crystal & system & theory & remark & molecular adsorption energy (negative if bound) [eV] \\
\hline
SiOCH, modeled as methylated amorphous SiO$_{2}$ with 2.8 Si-CH$_{3}$ and 1.4 OH per nm² & phenol adsorbed, in-plane cell area 1.45 nm² & r2SCAN+rVV10 & not checked against measurements; one patch of a glass that a learned potential made; the slab may have a lower form & -0.84 \\